First-principles data

Formula  Symmetry  Theory  Result
CrPt12Cu3  P4/mmm  r2SCAN  formation energy -0.2 eV/atom
Sn6 V6 Zr1  P6/mmm  r2SCAN  log moment slope with log volume 5.18; hydrostatic bulk modulus 112 GPa
RbAg3ZrS4  P-43m  r2SCAN + SOC  valence split off energy 0.072 eV; valence spin splitting 0.00 meV; conduction spin splitting 0.00 meV
Ag1 Br4 H2 Rb1  I222  r2SCAN+rVV10  electron density of states mass 0.38 m_e; effective density of conduction states at 300 K 5.8e+18 per cm³; distance to the next conduction band 2.29 eV; hole mass 3.4 m_e; hole density of states mass 4.9 m_e; effective density of valence states at 300 K 2.7e+20 per cm³